Computed values

Calculations on a (010) slab of wurtzite-derived Zn2PN3 (top layer N, then Zn2P) with r2SCAN yield an empty surface states below conduction bottom of 0.54 eV and a tensile surface stress averaged over directions of -1.9 N/m.

Calculations on a (011) slab of sodium palladium oxide (Na2Pd3O4) (#71) (top layer Pd, then O) with r2SCAN yield an empty surface states below conduction bottom of 0.44 eV and a tensile surface stress averaged over directions of 2.0 N/m.